| crystal | space group | method | hydrostatic piezoelectric coefficient [pC/N] | largest piezoelectric shear coefficient [pC/N] | largest coupling of a shear thickness vibration [%] |
|---|---|---|---|---|---|
| monoclinic tridymite (SiO2) | #9 | r2SCAN meta-GGA | 0.5 | 0.9 | 0.1 |
| KNa2PO4 | #114 | r2SCAN meta-GGA | 0.0 | 6.0 | 0.6 |